non-crystalline Al2O3, reaction Al-O + H2O → Al-OH + H-O of one molecule with one Al-O bond, for one representative 1.79 Å Al–O bond, attacked Al coordinated by 4 O, leaving O by 3 Al, at 125° and 134° to the breaking bond / r2SCAN on r2SCAN+rVV10 geometries (remark: barely checked against measurements; a learned potential made the glass; other bonds change too; probably about 0.2 eV too low, to judge by coupled cluster on molecules; the search is unsure in glasses with a metal; the attacked bond doesn't fully break) / E(TS) − E(free molecule) − E(empty glass): 2.39 eV